Calculated properties

| Compound | Space group | Functional | Result |
|---|---|---|---|
| KSn2P3O12 | R-3c, no. 167 | r2SCAN meta-GGA | electric field gradient (EFG) Vzz at phosphorus nuclei -0.57 ×10²¹ V/m²; asymmetry parameter η of the P EFG tensor 0.90 |
| NbPd5Al | P4/mmm | r2SCAN meta-GGA | electric field gradient (EFG) Vzz at niobium nuclei 2.73 ×10²¹ V/m²; asymmetry parameter η of the Nb EFG tensor 0.00; absolute value of eQV_zz/h at the niobium nucleus 21.1 MHz; highest NQR transition frequency for Nb 3.52 MHz; electric field gradient (EFG) Vzz at aluminum nuclei -0.28 ×10²¹ V/m²; asymmetry parameter η of the Al EFG tensor 0.00 |
| Hg6BaK | P-6m2, no. 187 | r2SCAN meta-GGA | electric field gradient (EFG) Vzz at potassium nuclei -0.27 ×10²¹ V/m²; asymmetry parameter η of the K EFG tensor 0.00; absolute value of eQV_zz/h at the potassium nucleus 0.395 MHz; highest NQR transition frequency for K 0.198 MHz; electric field gradient (EFG) Vzz at barium nuclei -1.33 ×10²¹ V/m²; asymmetry parameter η of the Ba EFG tensor 0.00 |
| PaKRb2I8 | P-1, no. 2 | r2SCAN+rVV10 | electric field gradient (EFG) Vzz at rubidium nuclei 3.34 ×10²¹ V/m²; asymmetry parameter η of the Rb EFG tensor 0.58; absolute value of eQV_zz/h at the rubidium nucleus 10.8 MHz; highest NQR transition frequency for Rb 5.69 MHz; electric field gradient (EFG) Vzz at potassium nuclei -3.35 ×10²¹ V/m²; asymmetry parameter η of the K EFG tensor 0.30 |